Calculated properties

TASK gives an In vacancy near the interface of Al2O3 on In0.5Ga0.5As(110) (2.6 Å into the In0.5Ga0.5As from interface 2, the lower (110) face of In0.5Ga0.5As against Al2O3, at a site bonded to 4 As) (remark: one site in one model; the defect moves or rebonds away from this site; includes a wider rearrangement of the stack; the same calculation in HSE06 missed its lab check) an effective correlation energy U (charge +1) of 1.30 eV.

TASK predicts that a Ga vacancy near the interface of an Al2SiO5 layer on a GaN(0001) substrate (6.1 Å into the GaN from interface 1, the Ga face, (0001), of GaN against Al2SiO5, at a site bonded to 4 N) (remark: one site in one model; a broken-symmetry spin state; the same calculation in HSE06 missed its lab check) has an effective correlation energy U (charge 0) of 0.73 eV.

HSE06 gives an interstitial Cu defect in the near-interface region of model 2 of the SiO2/Si(001) stack (2.7 Å into the Si from interface 1, bonded to 1 O + 6 Si at charge +1, bonded to 1 O + 1 Si at charge -1) (remark: one site in one model; includes a wider rearrangement of the stack; its depth differs with its charge) an effective correlation energy U (charge 0) of -0.30 eV.

r2SCAN predicts that H_i near the o-HfO2(100)/a-SiO2 interface (1.9 Å into the amorphous SiO2 from interface 1, bonded to 1 O at charge +1, bonded to 1 Si at charge -1) (remark: one site in one model; the H stays a proton, with its electrons on the stack's own atoms; its depth differs with its charge; the same calculation in HSE06 missed its lab check) has an effective correlation energy U (charge 0) of -3.26 eV.

HSE06 predicts that a missing Ge atom close to the GeO2/Ge(001) heterointerface (0.1 Å into the amorphous GeO2 from interface 2, at a site bonded to 1 Ge + 3 O) (remark: one site in one model; the defect moves or rebonds away from this site; includes a wider rearrangement of the stack; this method missed its lab check) has an effective correlation energy U (charge -1) of -1.72 eV.

r2SCAN gives a single arsenic vacancy near the interface of fully strained In0.5Ga0.5P on (001)-oriented GaAs (4.9 Å into the GaAs from interface 1, at a site bonded to 4 Ga) (remark: one site in one model; the same calculation in HSE06 missed its lab check) an effective correlation energy U (charge +2) of -0.26 eV, an effective correlation energy U (charge +1) of 0.91 eV and an effective correlation energy U (charge 0) of -0.03 eV.

HSE06 gives interstitial H near the interface of SiO2 on relaxed Si0.5Ge0.5(001) (1.0 Å into the amorphous SiO2 from interface 2, bonded to 1 Ge + 1 Si at charge +1, bonded to 1 Si at charge -1) (remark: one site in one model; this method missed its lab check) an effective correlation energy U (charge 0) of -0.01 eV.

HSE06 predicts that interstitial O near the interface of amorphous HfO2 on amorphous In3GaZn2O8 (5.9 Å into the amorphous HfO2 from interface 1, bonded to 2 Hf + 1 O at charge +2, bonded to 3 Hf at charge -2) (remark: one site in one model; includes a wider rearrangement of the stack; the defect moves or rebonds away from this site; not converged with the cell's size; its depth differs with its charge; this method missed its lab check) has an effective correlation energy U (charge -1) of -0.60 eV.

DD-PBE0 gives oxygen interstitial (O_i) in a-In-Ga-Zn-O with In:Ga:Zn = 2:1:2 (at a site where it rests at charge 0 as a peroxide ion, with O bonded to Zn at 1.99 Å, Zn at 2.05 Å, and O bonded to Ga at 2.10 Å, In at 2.24 Å, Zn at 2.25 Å) (remark: a learned potential made the glass; not checked against measurements, and a related check on crystals missed; a single hole may be bound too weakly; one site in one model) an effective correlation energy U of -1.44 eV.

TASK gives O_i near the o-Hf0.5Zr0.5O2(100)/a-SiO2 interface (3.0 Å into the orthorhombic Hf0.5Zr0.5O2 from interface 2, bonded to 1 Hf + 2 Zr at charge +1, bonded to 1 Hf + 2 Zr at charge -2) (remark: one site in one model; the defect moves or rebonds away from this site; its depth differs with its charge; the same calculation in HSE06 missed its lab check) an effective correlation energy U (charge -1) of -0.93 eV.

HSE06 predicts that oxygen interstitial close to the amorphous La2O3/amorphous SiO2 interface (3.3 Å into the amorphous La2O3 from interface 1, bonded to 3 La + 1 O at charge 0, bonded to 4 La at charge -2) (remark: one site in one model; the defect moves or rebonds away from this site; not converged with the cell's size; this method missed its lab check) has an effective correlation energy U (charge -1) of -1.12 eV.

TASK predicts that H_i near the o-Hf0.5Zr0.5O2(100)/a-Al2O3 interface (5.4 Å into the amorphous Al2O3 from interface 2, bonded to 1 O at charge +1, bonded to 2 Al at charge -1) (remark: one site in one model; its depth differs with its charge; the same calculation in HSE06 missed its lab check) has an effective correlation energy U (charge 0) of -3.57 eV.